Computed values

[PW91] PtTe (R-3m), +2% isotropic strain within the (0001) plane: N(E) within ~0.2 eV of E_F = 0.486 states/eV per atom, average band velocity magnitude at E_F = 8.125 10⁵ m/s
[LAK] cubic ZrN: N(E) within ~0.2 eV of E_F = 0.337 states/eV per atom, average band velocity magnitude at E_F = 10.15 10⁵ m/s
[r2SCAN+rVV10] Ru3Ir (Pmm2): N(E) within ~0.2 eV of E_F = 0.797 states/eV per atom
[LDA] AuGaTe2 (P3m1), +2% biaxial strain in the (0001) plane, other dimensions held: N(E) within ~0.2 eV of E_F = 0.346 states/eV per atom, strain energy = 8.542 meV/atom, average in-plane stress (σ_xx + σ_yy)/2 (tensile > 0) = 2.348 GPa